Computed values

Calculations on GaAl2Sb3 (P3m1) (+2.4% strain along [0001], no Poisson relaxation) with DFT (PBE) yield a total energy per atom referenced to zero strain of 5.007 meV/atom and a uniaxial normal stress (compression negative) of 2.220 GPa.
Calculations on TiMoN2 (P-3m1) with PET-OMat-S (machine-learned potential) yield a softest optical mode frequency at q = 0 (negative if unstable) of 191.8 1/cm.